TbSnGe (space group Cmcm) was studied in DFT-r2SCAN, where its 5d-projected electron count per Tb site in the occupied bands equals 2.2, its occupied Tb 5d band center relative to the Fermi level equals -2.20 eV, its 5s-projected electron count per Sn site in the occupied bands equals 1.4, its occupied Sn 5s band center relative to the Fermi level equals -7.18 eV, its 5p-projected electron count per Sn site in the occupied bands equals 2.6 and its occupied Sn 5p band center relative to the Fermi level equals -2.68 eV.